First-principles data

We ran rev-vdW-DF2 on splitting of SiClCH2CHCH2* into CH2CHCH2* + SiCl* on the mixed cobalt/silicon-terminated CoSi2(110) surface and found that its breaking C-Si bond distance at the TS is 2.33 Å, its imaginary frequency of the transition state (magnitude, rigid slab) is 124 cm^-1, its net adsorbate charge at the transition state from Bader analysis is -1.17 e and its ZPVE correction to the forward barrier height is -0.05 eV.